{"compound": "reaction Hf(N(CH3)2)3(NH2)(Cp)* → Hf(N(CH3)2)3(Cp)* + NH2* on Hf/N-terminated HfN(100)", "method": "RPBE//rev-vdW-DF2", "remark": "this method puts whole depositions too far uphill", "ΔrE for separately adsorbed species [eV]": 0.50}